DFT results

θ-aluminium oxide (#12), substitutional gallium impurity at the aluminum site neighboring a substitutional fluorine impurity at the oxygen site, charge 0, spin 1/2, on the Al site with 4 O at a mean 1.77 Å and the O site with 3 Al at a mean 1.83 Å, about Cs symmetry, nucleus: F with 2 Al at 1.85 Å, part of the defect, 2.21 Å from the atom with the most spin / HSE (remark: this charge is never the stable one; in a test radical the isotropic part was over 25% off the all-electron value) / Fermi contact hyperfine constant for ¹⁹F 1483 MHz / ¹⁹F dipolar hyperfine coupling T (A∥ = A_iso + 2T) 110 MHz